Computed values

Q: What does DFT-HSE06 give for Mg on Ti's site next to interstitial H in anatase TiO2 in I41/amd?
A: The metastable charge-state transition level (0/-) referenced to the VBM is 0.87 eV and the metastable charge-state transition level (0/-) under the CBM is 2.77 eV.

Task: estimate the r2SCAN on a learned potential's paths result for Fe diffusion via vacancies in Fe11Si5 in Pm-3m (path: the easiest).
Answer: diffusion energy barrier 0.71 eV

Task: estimate the DFT-HSE06 result for a vacancy of Hf next to a vacancy of O in HfO2 in Pca21 (remark: the host may rearrange around v_Hf–v_O(+2); a lower state of v_Hf–v_O(+2) may be missing; the host may rearrange around v_Hf–v_O(+1)).
Answer: charge-state transition level (2+/+) referenced to the VBM 1.34 eV and charge-state transition level (2+/+) under the CBM 4.74 eV

Task: estimate the DFT-r2SCAN result for the (110) surface plane of skutterudite RhAs3 (outermost layer a half-occupied layer of As, subsurface 2 As).
Answer: mean surface energy γ 1.26 J m-2 and mean tensile surface stress averaged over in-plane directions 0.3 N/m

Q: What does DFT-r2SCAN give for Ge on C's site next to Sn on C's site in C in Fd-3m (remark: Ge_C–Sn_C(0) may not be converged)?
A: The lowest energy found at a separation of 2.52 Å relative to the nearest-neighbor pair (charge state 0) is -3.62 eV, the lowest energy found at a separation of 2.95 Å relative to the nearest-neighbor pair (charge state 0) is -3.97 eV and the lowest energy found at a separation of 3.56 Å relative to the nearest-neighbor pair (charge state 0) is -3.55 eV.

Q: What does r2SCAN+rVV10 give for the (001) surface of α-GeSe in Pnma (ending in Ge over Se)?
A: The surface energy is 0.35 J m-2.

Task: estimate the DFT-HSE06 result for the (001) surface plane of BiLa3O7 in Cmcm (outermost layer a half-occupied layer of LaBi, subsurface 2 O, from the bulk band edges).
Answer: IP 5.98 eV

Q: What does DFT-r2SCAN give for the (100) surface plane of ZnRu3V2 in P4/mmm (outermost layer a half-occupied layer of V2Zn, subsurface 3 Ru)?
A: The WF is 4.00 eV.

Task: estimate the r2SCAN with HSE06 band edges result for a Ti vacancy in GaNi2Ti2Sb in I-42d (in the growth environment that most promotes this defect) (remark: further charges may be stable).
Answer: E_f(q = 0, E_F = E_VBM) 3.03 eV, E_f(q = -1, E_F = E_VBM) 3.43 eV, E_f(q = -2, E_F = E_VBM) 3.97 eV, E_f(q = -3, E_F = E_VBM) 4.58 eV and E_f(q = -4, E_F = E_VBM) 5.33 eV

Q: What does DFT-HSE06 give for the (10-2) surface plane of C9H4MnN2O4 in P21/c (outermost layer OH, subsurface H, from the bulk band edges)?
A: The IP is 6.22 eV.

Task: estimate the r2SCAN+rVV10 result for the (110) surface plane of NaOH in P21/m (outermost layer H, subsurface NaO).
Answer: lowest empty surface level below the bottom of the conduction band 1.08 eV and direction-averaged surface stress (tensile positive) 0.9 N/m

Task: estimate the r2SCAN with HSE06 band edges result for F on S's site in Cu2GaBS4 in I-4 (in the growth that favours it most) (remark: further charges may be stable).
Answer: E_f(q = +1, E_F = E_VBM) 0.93 eV, E_f(q = 0, E_F = E_VBM) 2.25 eV and E_f(q = -1, E_F = E_VBM) 3.54 eV

Q: What does r2SCAN with HSE06 band edges give for Mo on the Li site in LiNbO3-type TaLiO3 (remark: further charges may be stable)?
A: The charge-state transition level (5+/4+) referenced to the VBM is 2.54 eV, the charge-state transition level (5+/4+) under the CBM is 2.84 eV, the charge-state transition level (4+/3+) referenced to the VBM is 2.80 eV, the charge-state transition level (4+/3+) under the CBM is 2.58 eV, the charge-state transition level (3+/2+) referenced to the VBM is 3.13 eV and the charge-state transition level (3+/2+) under the CBM is 2.25 eV.

Task: estimate the r2SCAN+rVV10 result for a neutral Ge vacancy in YRbGeSe3 in P21/m (Ge-rich conditions).
Answer: defect formation energy (no ionic relaxation) 2.48 eV and net moment change 0.0 μB

Task: estimate the DFT-HSE06 result for a pair made of a Ga interstitial and C on the O site in beta-Ga2O3 in C2/m (remark: shallow levels aren't counted).
Answer: q_min (most negative stable charge) 1 e

Task: estimate the DFT-r2SCAN result for the (001) surface plane of AlY in Cmcm (outermost layer AlY, subsurface AlY).
Answer: surface relaxation Δz of the outer Y atoms (relative to the slab center, outward positive) -0.12 Å and surface relaxation Δz of the outer Al atoms (relative to the slab center, outward positive) -0.06 Å

Task: estimate the r2SCAN with HSE06 band edges result for the H interstitial in ordered CuIn0.5Ga0.5O2 in P-3m1 (in the growth environment that most promotes this defect).
Answer: defect formation enthalpy with the Fermi energy at midgap 1.49 eV

Task: estimate the r2SCAN+rVV10 with HSE06 band edges result for N on the Se site in Y2TeSe2 in Immm (remark: further charges may be stable).
Answer: emission bandwidth at 300 K for electron capture by a center of charge 0 0.34 eV

Task: estimate the DFT-r2SCAN result for the (101) surface plane of Al8Cr4Ce in I4/mmm (outermost layer a half-occupied layer of Al, subsurface CeCr2Al2).
Answer: WF 3.78 eV

Task: estimate the r2SCAN+rVV10 with HSE06 band edges result for N on Se's site in In4Se3 in Pnnm (site 4g at 0.35 0.1 0, in the growth that favours it most).
Answer: E_f(q = +1, E_F = E_VBM) 1.28 eV and E_f(q = -1, E_F = E_VBM) 2.22 eV

Task: estimate the DFT-r2SCAN result for the (10-11) surface of CrN in P63/mmc (ending in Cr over CrN).
Answer: WF 4.19 eV

Task: estimate the r2SCAN with HSE06 band edges result for Li on the Zn site in VZnAgO4 in I-4 (remark: further charges may be stable).
Answer: E_ZPL (electron capture, initial charge 0) 2.73 eV, E_rel (e⁻ capture at q = 0) 0.59 eV, average phonon energy for electron capture in charge state 0 68 meV, classical barrier for nonradiative electron capture in the 0 charge state 1.93 eV, vertical emission energy for radiative electron capture by the 0 state 2.14 eV and emission bandwidth at 300 K for electron capture by a center of charge 0 0.51 eV

Task: estimate the r2SCAN with HSE06 band edges result for an O vacancy in ordered Sr2.5Ca0.5AlO4F in Fmm2 (growth environment most conducive to this defect, lattice site 8c (0, 0.15, 0.48)) (remark: further charges may be stable).
Answer: defect formation enthalpy with the Fermi energy at midgap 0.47 eV

Q: What does r2SCAN with HSE06 band edges give for Fe on the Sn site in SnTe3O8 in Ia-3 (remark: further charges may be stable)?
A: The E_ZPL (electron capture, initial charge +1) is 3.29 eV, the E_rel (e⁻ capture at q = +1) is 0.91 eV, the average phonon energy for electron capture in charge state +1 is 79 meV, the Huang–Rhys factor S (lower bound, electron capture, q = +1) is 11.6, the classical barrier for nonradiative electron capture in the +1 charge state is 1.55 eV and the vertical emission energy for radiative electron capture by the +1 state is 2.38 eV.

Q: What does DFT-HSE06 give for H migration by the interstitial mechanism in MoS2 (bulk 2H, charge +1) (remark: this method missed its lab check)?
A: The energy barrier for diffusion within the (0 0 1) plane is 0.29 eV.

Task: estimate the r2SCAN+rVV10 result for a self-trapped electron in CaYCuTeSe2 in Cmcm (remark: no self-trapped carrier was found).
Answer: polaron stabilization energy 0.00 eV

Task: estimate the DFT-r2SCAN result for the (10-11) surface plane of Nb2HfC3 in P-3m1 (outermost layer a half-occupied layer of C, subsurface Hf and, on the other side, outermost layer a half-occupied layer of C, subsurface Nb, C and Nb).
Answer: mean surface energy γ 2.40 J m-2 and mean tensile surface stress averaged over in-plane directions 1.4 N/m

Task: estimate the DFT-r2SCAN result for the (100) surface plane of β-Ta in P42/mnm (outermost layer Ta, subsurface 2 Ta).
Answer: surface energy 2.85 J m-2
In experiments on Ta (Im-3m), the mean surface energy is 2.5 J/m² (at the melting point).

Q: What does r2SCAN with HSE06 band edges give for Fe on Mg's site in MgPdPt2O6 in Cmmm (in equilibrium with the phases into which the crystal would decompose)?
A: The defect formation enthalpy with the Fermi energy at midgap is 1.14 eV.

Q: What does DFT-r2SCAN give for the (101) surface plane of Rh4ThB4 in P42/nmc (outermost layer a half-occupied layer of Th2B2, subsurface Rh)?
A: The surface relaxation Δz of the outer B atoms (relative to the slab center, outward positive) is -0.37 Å and the surface relaxation Δz of the outer Th atoms (relative to the slab center, outward positive) is -0.16 Å.

Task: estimate the r2SCAN+rVV10 with HSE06 band edges result for a Ca vacancy in Ca2SrP2 in P-3m1.
Answer: emission bandwidth at 300 K for electron capture by a center of charge +2 0.31 eV

Q: What does r2SCAN+U give for a neutral Fe vacancy in FeAsO4 in P-1 (Fe-rich conditions)?
A: The E_f is 8.79 eV.